Computed values

## Nb3Au2 in I4/mmm, Ag(Au) defect, site fraction 1/10
HSE06 results
substitution energy: 0.70 eV

## GaB2P2Sb in P3m1, Si(P) defect (next to 3 B and 1 Ga), site fraction 1/8
SCAN results
remark: doubtful: it includes the strain energy of another functional's geometry
substitution energy: 0.28 eV

## TiNb2Ga4 in I4/mmm, vanadium at the Ti position, site fraction 1/4
PBEsol results
substitution energy: 1.47 eV

## Pt2Si in I4/mmm, Hf substituting for Pt, 1 in 16
mBEEF results
remark: doubtful
substitution energy: 1.28 eV

## Sr2Ag4GaSn3 in C222, Ba(Sr) defect, site fraction 1/6
BEEF-vdW results
substitution energy: -0.21 eV

## In5AlN3As3 in Cm, Se(As) defect (site 2 of 3), site fraction 1/9
r2SCAN+SOC results
remark: doubtful: it includes the strain energy of another functional's geometry
substitution energy: -0.60 eV

## Zr2TiGeO8 in C222, Hf(Ti) defect, site fraction 1/4
PBEsol results
substitution energy: -1.20 eV

## ScCu2Al in Fm-3m, W(Sc) defect, site fraction 1/8
r²SCAN results
substitution energy: 2.33 eV